{"compound": "SiCl2CH3* → CH3* + SiCl2* step on the Ni/Si-terminated NiSi(010) slab (bulk axes ordered b < a < c)", "method": "rev-vdW-DF2", "d(C–Si) at the transition state for the bond being cleaved [Å]": 2.09, "magnitude of the TS imaginary frequency with the slab atoms held fixed [cm^-1]": 156, "net atomic Bader charges summed over the adsorbate in the transition state [e]": -0.25, "ZPE correction to the forward barrier [eV]": -0.05}